An O atom (bonded to 1 H at 0.97 Å and 2 Hf at 2.09 to 2.22 Å; bonded to the added H; 6.0 Å into the amorphous HfO2 from the interface) at an O vacancy with added 2 H (charge +4; 5.3 Å into the amorphous HfO2 from the interface) in a stack of non-crystalline HfO2 layer over a non-crystalline InGaZnO4 underlayer was studied in PBEsol ΔSCF on HSE06 geometries (remark: atoms' shifts narrowly missed their lab check; one small model of the interface; includes a wider rearrangement of the stack; the passivant doesn't stay bonded at the defect), where its O 1s core-level shift with respect to the mean binding energy in the interior of a-HfO2 without the defect equals 1.98 eV, its oxygen 1s chemical shift excluding final-state screening, referred to the average photoemission line inside the amorphous HfO2 film without the defect equals 1.33 eV and its O 1s CLS, screening part (ref. mean line inside defect-free a-HfO2) equals 0.65 eV.
A C atom (in C10H14IrO4; bonded to O and 2 C; C-O 1.25 Å, C-C 1.42 to 1.52 Å; one of 2 alike) of the adsorbed product of the step O-H* + Ir(acac)3 → O-Ir(acac)2* + Hacac on surface-hydroxylated (0001) α-Al2O3 (areal density of bridging OH = 15.3 nm⁻²) (adsorbed at an areal density of 0.73/nm²) was studied in HSE06 ΔSCF on r2SCAN+rVV10 geometries (remark: its lab check passed, but had no case like this; the product may have lower forms), where its binding energy Eb of the carbon 1s level with respect to the vacuum level of the surface without adsorbates (calibrated to one measured line) equals 290.47 eV.
Within r2SCAN on r2SCAN+rVV10 geometries, a Cl atom (in Cl3Zr; bonded to Zr, and to Hf of the surface) of the adsorbed product of the step O-H* + ZrCl4 → O-ZrCl3* + HCl on amorphous HfO2 with a surface OH density of 6.7 nm⁻² (adsorbed at an areal density of 0.84/nm²) (remark: one small patch, and a learned potential made the glass; the product may have lower forms) is found to have an initial-state Bader charge of Cl (no core hole) of -0.69 e, a net Bader charge of the core-ionized chlorine atom, core-hole charge included of 0.04 e and a Bader electrons gained by the adsorbate upon core-hole creation (overestimates the charge transfer) of 0.17.
H loss from SiHCl3* to form SiCl3* and H* on the Si-terminated (111) facet of C54-type TiSi2 already bearing 8.8 Br adatoms per nm² (slab area 1.36 × 10⁻¹⁴ cm² per cell) was studied in harmonic transition-state theory on RPBE//rev-vdW-DF2 (remark: the surface itself rearranges; the layer has a lower arrangement that the search missed; the search may have missed a lower arrangement of the layer; may include a further rebuilding of the surface; the layer is metastable; may be too fast, as any rise to the separated fragments isn't counted; the reactant is unbound in this method, so this means little), where its log10 of the forward rate coefficient in s⁻¹ at 200 °C equals -9.8, its log10 of the forward rate coefficient in s⁻¹ at 300 °C equals -5.8 and its log10 of the forward rate coefficient in s⁻¹ at 400 °C equals -2.9.
One He atom in As2Se3 (amorphous) (at the migration bottleneck of one glass model, centred 2.15 Å from the nearest atom before gas insertion, tightest contact 2.62 Å from guest He to host Se) was studied in r2SCAN+rVV10 (remark: a learned potential made the glass; the top is approximate, as no saddle converged), where its distance covered in the barrier-crossing hop equals 5.3 Å, its max. net displacement of a matrix atom in the diffusion jump equals 0.7 Å, its migration energy Em for that individual jump from its shallower side, computed with coarser settings equals 0.21 eV and its migration energy Em for that individual jump from its deeper side, computed with coarser settings equals 0.39 eV.
Within harmonic transition-state theory on RPBE//rev-vdW-DF2, the reaction Ti(N(CH3)2)2(NH2)Cl* + H* → Ti(N(CH3)2)2(NH2)* + HCl* on N/Ti-terminated TiN(100) (remark: the saddle is only one stage's, and another may be higher; freeing the products takes more than this barrier; DFT didn't follow the whole path; a reactant or product has no intact minimum) is found to have a log10 of the forward rate coefficient in s⁻¹ per surface site at 200 °C, for unit coverages of the reactants of -10.0, a log10 of the forward rate coefficient in s⁻¹ per surface site at 300 °C, for unit coverages of the reactants of -5.7 and a log10 of the forward rate coefficient in s⁻¹ per surface site at 400 °C, for unit coverages of the reactants of -2.8.
Within optB88-vdW//rev-vdW-DF2, the reaction Al(CH3CH(CH2)CH3)2(CH3O)* → Al(CH3CH(CH2)CH3)(CH3O)* + CH3CH(CH2)CH3* on Al-terminated D023-ZrAl3(110) (remark: the same calculation in rev-vdW-DF2 missed its lab check; no saddle, as the path falls straight to the products; the top lies below the separated reactants or products) is found to have an E_max(proposed path) − E(adsorbed reactant) of -0.05 eV and a barrier along the proposed path, relative to the gas-phase reactant of -2.31 eV.
a lone Cr adatom on an octahedrally coordinated (1T) HfS2 monolayer was studied in transition-state theory on PBEsol with r2SCAN+rVV10's prefactor (remark: the same calculation in r2SCAN+rVV10 missed its lab check on barriers; a closer site of lower spin may have been missed), where its adatom hop rate per path along the easy diffusion direction at 25 °C equals 0.071 s⁻¹, its adatom hop rate per path along the easy diffusion direction at 100 °C equals 42 s⁻¹, its adatom hop rate per path along the easy diffusion direction at 250 °C equals 62000 s⁻¹ and its adatom hop rate per path along the easy diffusion direction at 400 °C equals 3.6e+06 s⁻¹.
tetragonal (P4mm) BaTiO3(001) sandwiched between short-circuited Cr(001) electrodes (16 cation planes thick, ending in TiO2 below and BaO above, bcc Cr strained to fit the film, abrupt single-domain model, polarized away from the top interface, at the interface that the polarization points away from) was studied in r2SCAN+rVV10 (remark: not checked against measurements), where its out-of-plane separation Δz between the film's outermost cations and the electrode's terminating plane equals 2.56 Å, its vertical buckling in the electrode's terminating layer at the interface equals 0.40 Å, its σ_Bader (electrode half next to the interface) equals 2.01 e/nm², its mean O Bader charge (outermost O sites of the film) equals -1.25 e and its maximum vertical offset Δz of the film's O from its outermost cations (positive toward the electrode) equals 0.61 Å.
Within PBEsol, interstitial Be in alpha-quartz GeO2 (at the lowest point of the migration energy curve) (remark: not checked against measurements) is found to have a relaxation volume for q = +2, EF at the VBM of -1.1 Å3 and a relaxation volume ΔV_rel of the +2 charge state, Fermi energy at the conduction band edge of 8.8 Å3.
The C-F pair (C_O–F_O) in ordered Hf0.5Zr0.5O2 (Pc) (polar orthorhombic phase, Hf and Zr in alternate (001) planes, charge 0, spin 1/2, on the O site with 1 Hf and 2 Zr at a mean 2.11 Å and the O site with 2 Hf and 2 Zr at a mean 2.19 Å, about C1 symmetry, nucleus: O with 2 Hf at 2.12 to 2.23 Å and 2 Zr at 2.15 to 2.27 Å, 2.55 Å from the atom with the most spin) was studied in HSE06 (remark: this charge is never the stable one), where its isotropic hyperfine parameter a for ¹⁷O equals -22.9 MHz, its ¹⁷O anisotropic hfi parameter (A∥ − a)/2 equals -8.43 MHz, its electric quadrupole interaction constant eQV_zz/h of O-17 equals -1.14 MHz, its EFG asymmetry (Vxx − Vyy)/Vzz equals 0.84, its integrated spin magnetization in the atom's Voronoi volume equals 0.055 electrons and its atomic s spin population ρs (PAW sphere) equals 0.003 electrons.
Ga on Mo's site in Mo2C (Pbcn) (rich limits set by the pure elements or spontaneous vacancies, ignoring other compounds) was studied in optB86b-vdW on r2SCAN geometries (remark: not checked against measurements), where its solution energy of Ga under Mo-rich conditions, relative to bulk Ga equals 1.82 eV and its solution energy of Ga under C-rich conditions, relative to bulk Ga equals 1.54 eV.